Computed values

trigonal LuAlP2 (No. 156), in the ScAlP2 lattice / WC / theoretical band gap 1.44 eV
Mo2STe3 (P-3m1) / DFT-PBEsol (remark: doubtful: it includes the strain energy of another functional's geometry) / energy of formation -0.35 eV/atom